| Compound | System | Theory | Remark | Apparent activation energy relative to the gas-phase reactant [eV] |
|---|---|---|---|---|
| reaction Ru(tmm)(CO)3* → Ru(tmm)(CO)2* + CO* on Ru(10-15) precovered with 11.8 H per nm² | 1.69 nm² cell, tmm: trimethylenemethane | rev-vdW-DF2 | this method missed its lab check on clean surfaces' barriers | -3.45 |